Calculated properties

Task: estimate the r2SCAN+rVV10 result for a single H adatom on bare α-quartz SiO2(0001), closed by siloxane bridges.
Answer: distance to the nearest O atom (at the easiest hop's saddle) 2.98 Å, height above the clean surface's outermost atom (at the easiest hop's saddle) 2.66 Å, Bader charge (at the easiest hop's saddle) 0.01 e and magnitude of its Hirshfeld spin moment (at the easiest hop's saddle) 0.94 μB